Calculated properties

At the r2SCAN level, Si5C3Ge2 [I-4m2] (biaxially strained by +3% in the (001) plane) shows an average volume per atom of 14 Å^3/atom. At the PBE+D3(BJ) level, zinc selenogallate (ZnGa2Se4) [C2] shows an average volume per atom of 24 Å^3/atom.